First-principles data

With DFT (PBE), we obtain for Rb2Sn2O5 (space group P4/mmm) a D(E) averaged from about 0.2 eV below to about 0.2 eV above EF of 0.102 states/eV per atom.